Crystal  Case  Method  Remark  Energy of the transition state relative to the gas-phase reactant [eV]
CO₂* → CO* + O* on Si-terminated tetragonal MoSi₂(112) with 12.1 O/nm² preadsorbed  1.24 nm² cell  rev-vdW-DF2  this method missed its lab check on clean surfaces' barriers; the layer has a lower arrangement that the search missed; the barrier may be too high, as the path starts above the reactants' lowest state; the surface itself rearranges; the layer rearranges into a higher form than its reference, and a lower one may exist; may include a further rebuilding of the surface  0.79
reaction Ru(PhEt)(chd)* → Ru(cyclo[C(CHCH3)CHCHCHCHCH])(chd)* + H* on Ru(0001)  PhEt: ethylbenzene, chd: 1,3-cyclohexadiene  RPBE//rev-vdW-DF2  -  0.84
transfer of one hydrogen atom from AlH(CH₃)₂* to the surface, leaving Al(CH₃)₂*, on NiAl(110) (Al/Ni-terminated, 8.5 preadsorbed CO/nm²)  0.94 nm² cell  rev-vdW-DF2  this method missed its lab check on clean surfaces' barriers; any barrier to entering the layer is left out  -0.65
bond-breaking step N₂H₄* → NH₂NH* + H* on oxygen-precovered molybdenum (110), 10.7 O nm⁻²  1.12 nm² cell  r²SCAN+rVV10//rev-vdW-DF2  the same calculation in rev-vdW-DF2 missed its lab check on clean surfaces' barriers; the layer has a lower arrangement that the search missed; the barrier may be too high, as the path starts above the reactants' lowest state; any barrier to entering the layer is left out  -1.06
the reaction CH3OH* → CH2OH* + H* on Rh(111) precovered with 3.0 CH2CHCH2 per nm²  1.01 nm² cell  RPBE//rev-vdW-DF2  any barrier to entering the layer is left out  1.30
the reaction Si2H6* → SiH3SiH2* + H* on Ir(111) precovered with 3.1 acac per nm²  1.61 nm² cell, acac: acetylacetonate  optB88-vdW//rev-vdW-DF2  the same calculation in rev-vdW-DF2 missed its lab check on clean surfaces' barriers; the layer has a lower arrangement that the search missed; the barrier may be too high, as the path starts above the reactants' lowest state; the layer rearranges into a higher form than its reference, and a lower one may exist; the search may have missed a lower arrangement of the layer; the saddle is mainly another motion than the bond's breaking  0.24
SiH₄* → SiH₃* + H* on Si-terminated C54-TiSi₂(111) with 8.8 Br/nm² preadsorbed  1.36 nm² cell  optB88-vdW//rev-vdW-DF2  the same calculation in rev-vdW-DF2 missed its lab check on clean surfaces' barriers; the layer has a lower arrangement that the search missed; the barrier may be too high, as the path starts above the reactants' lowest state; the surface itself rearranges; counts from the reactant's rearranged layer; the top may be too high, as its layer is in a higher form than the reactant's; the search may have missed a lower arrangement of the layer; may include a further rebuilding of the surface; the layer is metastable  1.16
dissociation of adsorbed SiBrCl₃ into SiCl₃* and Br* on Si-terminated Mo₃Si(110)  -  rev-vdW-DF2  this method missed its lab check; DFT didn't follow the whole path  -0.34